orthorhombic KScSn2O6 [#38], at p = 16 GPa / DFT-r2SCAN / longest Sc–neighbour distance in the first coordination sphere: 2.219 angstrom / relative volume variation: -8.764 %
hexagonal IrCu [#187], under uniaxial strain of -2.25% in the [1-100] direction / DFT-r2SCAN / near-Fermi-level density of states (DOS, window half-width ≈ 0.2 eV): 1.059 states/eV per atom / mean carrier speed at the Fermi energy: 3.286 10⁵ m/s
C15 ScAl2 [#227], at p = 9 GPa / DFT-PBEsol / volume: 16.4 Å3/atom
trigonal NbCo2 [#164], lattice parameters set to VCo2 values / DFT-PBE / net magnetic moment μ: 0.73 μB per atom
monoclinic SrZn2N2 [#10], under uniaxial strain of +1.6% in the [100] direction / rev-vdW-DF2 / volume: 15.1 Å3/atom
hexagonal W2MoReS8 [#187], at p = 1 GPa / r²SCAN+D3(BJ) / lattice parameter a: 3.168 angstrom / length of lattice vector c: 24.21 angstrom / density ρ: 7.150 g cm⁻³ / mean NN distance: 2.397 angstrom / d_min(W–first shell): 2.404 angstrom / longest W–neighbour distance in the first coordination sphere: 2.405 angstrom
tetragonal SrFeNO2 [#123] / SevenNet-0 (machine-learned potential) / volume: 12.0 Å3/atom
rhombohedral LaYScAlO6 [#146], +2.4% isotropic strain within the (10-10) plane / DFT-PBE (remark: doubtful) / electron effective mass: 3.97 mₑ
monoclinic NiPt3Si4 [#6], (100) biaxial strain, ε∥ = +3%, ε⊥ = 0 / DFT-PBE / near-Fermi-level density of states (DOS, window half-width ≈ 0.2 eV): 0.323 states/eV per atom / average of the two in-plane principal stresses (tension taken as positive): 9.766 GPa
monoclinic CaMn2Si4O12 [#5] / DFT-PBEsol (remark: doubtful: differences from other cells or methods may come from unequal k-meshes, smearings or other settings) / largest on-site spin moment: 3.163 Bohr magnetons
hcp lutecium, at p = 4 GPa / DFT-PBE (remark: doubtful) / mean carrier speed at the Fermi energy: 3.145 10⁵ m/s
orthorhombic Cd2ZnSeTe2 [#44], +2% isotropic strain within the (100) plane / DFT-r2SCAN / calculated minimum direct band gap: 0.813 eV
trigonal KNaCl2 [#164], -0.75% isotropic strain within the (0001) plane / DFT-PBEsol / electron effective mass: 0.42 mₑ
tetragonal Ca2TaSnO6 [#123] / SevenNet-l3i5 (machine-learned potential) (remark: without LO-TO splitting) / ω_max(Γ): 646 1/cm
orthorhombic SrBaTi2O6 [#25] / DFT-PBEsol / density ρ: 5.641 g cm⁻³ / mean NN distance: 2.074 angstrom / lattice parameter a: 3.928 angstrom / lattice parameter b: 7.851 angstrom / length of lattice vector c: 3.978 angstrom / average Ti-site bond length (6 nearest neighbors): 1.974 angstrom
orthorhombic BaPbTi2O6 [#38] / DFT-PBEsol / volume: 12.7 Å3/atom